First-principles data

With GGA-PBEsol, we obtain for a copper-on-manganese substitution (site 2 of 3) in cesium manganese chloride (CsMnCl3) [R3m] (1 in 6) (remark: doubtful: the moment doesn't fit the electron count, so bands are partly filled on this k-mesh) a net spin moment of the cell of 5.814 μB and a largest spin moment on one atom of 4.360 μB.

With r²SCAN+rVV10, we obtain for a (100)-oriented surface of FeNbGe [Pnma] (12.5 Å film) a work function of 5.01 eV.

With HSE03, we obtain for a sheet of Sn4SSe7 [Cm] (1 layer) a computed smallest direct gap of 1.433 eV and a hole mass (harmonic mean over directions) of 0.344 m_e.

Calculations on a (110) film of Pt4Rh (about 9 Å thick ({210} on the underlying cubic axes), with Pd for the outermost Pt) with r²SCAN yield a computed band gap of 0.00 eV.

With r²SCAN, we obtain for a (11-20)-oriented surface of Al3Rh [P6_3/mmc] (10.6 Å film) a surface energy of 1.31 J/m2.

With PET-OMat-S (machine-learned potential), we obtain for a zinc-on-aluminum substitution in AlGa2InAs4 [Amm2] (1 in 4) a substitution energy of 0.62 eV.

With r²SCAN+rVV10, we obtain for Si2SeS [P1] a computed band gap of 0.43 eV.

Calculations on 1T-vanadium disulfide [P-3m1] with rVV10 yield a density of states within about 0.4 eV of the Fermi level of 0.631 states/eV per atom, a spin polarisation near the Fermi level of 9.85 % and a largest spin moment on one atom of 0.561 μB.

With HSE, we obtain for a (100)-oriented surface of Sn3K2Te5 [C2/m] (6.8 Å film) an electron affinity of 3.28 eV.

Calculations on Cr2Co5Ni [I4/mmm] with PBEsol+DMFT yield a largest lasting moment of a d shell in the paramagnet of 0.785 μB, a largest instantaneous moment of a d shell of 2.193 μB and a mass enhancement of the quasiparticles of 1.686.

With HSE, we obtain for a nickel-on-silicon substitution in Al6CoSi2 [P31m] (1 in 12) (remark: doubtful) a substitution energy of -1.31 eV.

Calculations on a bismuth-on-antimony substitution (next to 1 Al and 3 In) in AlIn3PSb3 [R3m] (16.7% Bi) with r²SCAN yield a lattice constant a of 4.467 Å, a lattice constant c of 43.96 Å, a mean distance from the doped site to its 4 nearest neighbours of 2.815 Å and a change in volume per atom of 1.119 %.